First-principles data

* Co2FePd (P4/nmm): DFT-LDA lowest optical-branch frequency at the BZ center (negative for an imaginary mode) 94.42 cm^-1
* NaFr3BrCl3 (Amm2, no. 38): DFT (PBEsol) lowest optical-branch frequency at the BZ center (negative for an imaginary mode) -41.80 cm^-1, ε_∞ (isotropic average) 2.707, strong-absorption onset (α = 10 μm⁻¹) 5.042 eV, R(589 nm) 7.723 %, real refractive index (589 nm) 1.770, absorption index k at 589 nm 0.000
* C4H4N8O2 (P2_1/c, no. 14): PET-OMAD-S+D3(BJ) (machine-learned potential) lowest optical-branch frequency at the BZ center (negative for an imaginary mode) 51.21 cm^-1
* NiSr2O3F (P4/nmm, no. 129): DFT (PBEsol) lowest optical-branch frequency at the BZ center (negative for an imaginary mode) 55.89 cm^-1
* C28H16S2 (P2_1/c, no. 14), at 4.5 GPa: HSE06+D3(BJ) lowest optical-branch frequency at the BZ center (negative for an imaginary mode) 32.59 cm^-1
* C14H9I (Pnma, no. 62), at 1.5 GPa: PET-OMAD-S+D3(BJ) (machine-learned potential) lowest optical-branch frequency at the BZ center (negative for an imaginary mode) 11.86 cm^-1
* ZnW8 (I4/mmm, no. 139): PET-OMat-S (machine-learned potential) lowest optical-branch frequency at the BZ center (negative for an imaginary mode) 87.30 cm^-1
* InRbP (C2/m, no. 12): PET-MAD-S 1.6 (machine-learned potential) lowest optical-branch frequency at the BZ center (negative for an imaginary mode) 60.47 cm^-1
* InZnLiSe3 (Cm, no. 8): MACE-MPA-0+D3(BJ) (machine-learned potential) lowest optical-branch frequency at the BZ center (negative for an imaginary mode) 52.14 cm^-1
* 4H-Ge (P63/mmc), +3% shear strain between [0001] and [11-20]: MACE-MPA-0 (machine-learned potential) lowest optical-branch frequency at the BZ center (negative for an imaginary mode) 57.17 cm^-1
* Mg2Ni3Y3N2 (R-3m, no. 166): PET-OMat-S (machine-learned potential) lowest optical-branch frequency at the BZ center (negative for an imaginary mode) -46.87 cm^-1
* Cu2Pb3SSe4 (R3m, no. 160): PET-OMat-S (machine-learned potential) lowest optical-branch frequency at the BZ center (negative for an imaginary mode) -34.07 cm^-1
* Zn3Al2O6 (R3m): MACE-MPA-0 (machine-learned potential) lowest optical-branch frequency at the BZ center (negative for an imaginary mode) 64.90 cm^-1
* VW7 (P4/mmm): PET-OMat-S (machine-learned potential) lowest optical-branch frequency at the BZ center (negative for an imaginary mode) 129.2 cm^-1
* CdBr2, sheet, +1% uniaxial strain in its plane, at right angles to a shortest lattice vector: DFT (PBEsol) lowest optical-branch frequency at the BZ center (negative for an imaginary mode) 74.85 cm^-1
* Ba2GeTe3 (P-3m1): DFT (PBEsol) lowest optical-branch frequency at the BZ center (negative for an imaginary mode) 26.40 cm^-1
* Nb4Co3Ni3Ti2 (Pm): PET-OMat-S (machine-learned potential) lowest optical-branch frequency at the BZ center (negative for an imaginary mode) 28.19 cm^-1
* Rb3K3H4Cl2 (C2, no. 5): HISS lowest optical-branch frequency at the BZ center (negative for an imaginary mode) 44.71 cm^-1
* NiNbTa (Fmmm, no. 69): hybrid DFT (HSE06) lowest optical-branch frequency at the BZ center (negative for an imaginary mode) 41.37 cm^-1
* H4Pb2CuO4I2 (P4mm): SevenNet-l3i5 (machine-learned potential) lowest optical-branch frequency at the BZ center (negative for an imaginary mode) 37.60 cm^-1
* Co3AuSn6 (R-3m): PET-OMat-S (machine-learned potential) lowest optical-branch frequency at the BZ center (negative for an imaginary mode) 50.17 cm^-1
* IrTeBr (C2/m, no. 12): PET-OMat-S+D3(BJ) (machine-learned potential) lowest optical-branch frequency at the BZ center (negative for an imaginary mode) 73.49 cm^-1
* PbNi7 (P-6m2, no. 187): SevenNet-0 (machine-learned potential) lowest optical-branch frequency at the BZ center (negative for an imaginary mode) 77.53 cm^-1
* KLaSeTe (R3m, no. 160): BLYP lowest optical-branch frequency at the BZ center (negative for an imaginary mode) 74.81 cm^-1
* InPd2Te (P-6m2, no. 187): BLYP lowest optical-branch frequency at the BZ center (negative for an imaginary mode) 83.45 cm^-1
* C2H6Cd (P2_1/c, no. 14), at 4 GPa: rVV10 lowest optical-branch frequency at the BZ center (negative for an imaginary mode) 38.15 cm^-1
* Y3RhZn2 (P4/mmm): MACE-MPA-0 (machine-learned potential) lowest optical-branch frequency at the BZ center (negative for an imaginary mode) 59.20 cm^-1
* WCo2Si2 (I4/mmm, no. 139): hybrid DFT (HSE06) lowest optical-branch frequency at the BZ center (negative for an imaginary mode) 97.99 cm^-1
* BaMgAg2Al (I-4m2): MACE-MPA-0 (machine-learned potential) lowest optical-branch frequency at the BZ center (negative for an imaginary mode) 71.52 cm^-1
* C12H12S4 (P2_1/c, no. 14), at 3 GPa: rVV10 lowest optical-branch frequency at the BZ center (negative for an imaginary mode) 26.63 cm^-1
* Rb2SCl4 (I4/mmm, no. 139): MACE-MPA-0+D3(BJ) (machine-learned potential) lowest optical-branch frequency at the BZ center (negative for an imaginary mode) 37.24 cm^-1
* Y6Mg2N (Fm-3m, no. 225): PET-MAD-S 1.6 (machine-learned potential) lowest optical-branch frequency at the BZ center (negative for an imaginary mode) 52.53 cm^-1